First-principles data

HSE06 hybrid DFT gives a near-interface As-Ga3 dangling bond for HfO₂ on GaAs(110) (1.2 Å into the GaAs from interface 2, the lower (110) face of GaAs against HfO2, total charge 0, reaction: As• + H2O → As-OH + H) (remark: one path at one site in one model; the released atom ends up bonded, not free; an end point may not be fully relaxed; the end is hardly a minimum; not checked against measurements) a FS energy referenced to the separated reactants, neutral dangling bond and gas-phase H₂O of 1.73 eV.